Crystal, Space group, System, Functional, Remark, Result
NiSi, Pnma, "randomly distributed H interstitials, 6.2 per 100 lattice sites", PBEsol, -, density of states at the Fermi level 0.30 states/(eV atom)
gaseous RuMeF3⁻, -, "quartet, anion of: trifluoro(methyl)ruthenium", ωB97X-D3(BJ), -, zero-point energy 1.109 eV; lowest vibrational frequency in the harmonic approximation 86 cm-1; harmonic wavenumber of the highest-frequency mode 3145 cm-1
Chevrel-phase Mo6LaS8, -, r2SCAN structure, LAK + Boltzmann transport with a constant mean free path, the same calculation in r2SCAN missed its lab check; so anisotropic that a polycrystal's value can lie far from the mean, apparent carrier concentration from the magnitude of the mean Hall coefficient at 295 K 0.420 ×10²² cm⁻³; Hall mobility per nm of mean free path at 295 K 2.99 cm²/(V s)
amorphous InGaZnO4 of low density (5.53 g/cm³), -, "O atom (bonded to 2 Ga and 1 Zn; 2.57 Å from the defect) at interstitial H (charge -1; as H on metal; nearest metals Zn at 1.6 Å, Ga at 2.0 Å, Zn at 3.0 Å, Zn at 3.1 Å and In at 3.2 Å)", r2SCAN, "not checked against measurements; a learned potential made the glass; usually not the lowest form at this charge; without the cell's charged background, about 0.2 eV higher per unit of positive charge; with the core hole its sign may differ", "initial-state ΔBE(O 1s) vs. the O mean in the defect-free film -0.10 eV; O 1s BE shift (initial state only, same atom, defective minus pristine) -0.26 eV"
vacuum-separated ZrO2 (011) slab containing 8 cation layers and constructed from the monoclinic structure (space group P21/c), -, with 1 H2O taken up on each face per 38 Å² cell, LDA on r2SCAN+rVV10 geometries, not checked against measurements; sensitive to the arrangement of H, vacuum-level difference ΔE_vac between the two sides (absolute value) 0.00 eV
otherwise H-terminated Si(001)-(2×1) with nonrebonded SB steps, -, "reaction SiH3CH3(g) → SiH2CH3* + H* (dissociative adsorption) at two neighbouring atoms of a step's edge (bare Si and bare Si), 4.73 nm² cell", transition-state theory on HSE06-D3(BJ)//r2SCAN+rVV10, r2SCAN+rVV10 missed its lab check on barriers; a spin crossing wasn't calculated, "log10 of the reaction rate per free site in s⁻¹ from the gas at 1 Torr and 400 °C 3.4; log10 of the reaction rate per free site in s⁻¹ from the gas at 1 Torr and 600 °C 3.0; log10 of the reaction rate per free site in s⁻¹ from the gas at 1 Torr and 800 °C 2.9; log10 of the reaction rate per free site in s⁻¹ from the gas at 1 Torr and 1000 °C 2.8; log10 of the surface reaction rate constant in s⁻¹, starting from the adsorbed state, at 400 °C 11.2; log10 of the surface reaction rate constant in s⁻¹, starting from the adsorbed state, at 600 °C 11.4"
gaseous tris(tert-butoxo)bismuth (Bi(OtBu)3), -, "C atom (bonded to O and 3 C; one of 3 alike), isolated molecule", RPBE ΔSCF on r2SCAN+rVV10 geometries, "its lab check passed, but lacked some of these elements", "C 1s binding energy (referenced to the vacuum level, calibrated to one measured line) 291.53 eV; ΔEB(C 1s) relative to C bound to 4 H in CH4(g) 0.69 eV"
dissociation of an isolated CHI2 molecule into CHI and I⁻ upon capture of a free electron, -, -, ωB97M-V//ωB97X-D3(BJ), not checked against measurements; a ground state's spin is unsure, thermodynamic energy threshold E_thr at 0 K -0.52 eV